Simulation summary

Q: What does r2SCAN ΔSCF on r2SCAN+rVV10 geometries give for a surface Ti atom (bonded to 5 O, and to N of the adsorbate; 0.7 Å below the adsorbate-free surface's top heavy atom) beside the adsorbed product of the step Hf(NMe2)3* → Hf(NMe2)2* + NMe2* (earlier: Hf(NMe2)4 dissociates at its bond to NMe2) on clean anatase TiO2(101) (coverage 0.86 × 10¹⁴ cm⁻²) (remark: its lab check passed, but had no case like this; its calibration, in a metal, may not carry over; the product may have lower forms; less sure, as electrons probably drifted into a level that the hole pulls down; less sure for a transition metal in a compound)?
A: The binding energy E_b of the titanium 2p3/2 level with respect to the vacuum level of the surface without adsorbates (calibrated to one measured line) is 462.83 eV.